Computed values

crystal & symmetry & theory & theoretical minimum direct band gap [eV] \\
\hline
InKTe₂ & I4̄m2, #119 & HSE06 & 1.66 \\
Br₇KPd₃ & R3, #146 & HSE06 & 2.15 \\